Crystal; Symmetry; Functional; Theoretical density [g/cm^3]; avg. NN distance r_NN [Å]; a [Å]; Unit cell dimension c [Å]; Average of the 4 shortest interatomic distances from the Ge site [Å]
Ge2Si3C5; P3m1; PBE; 4.271; 1.922; 3.167; 12.96; 1.969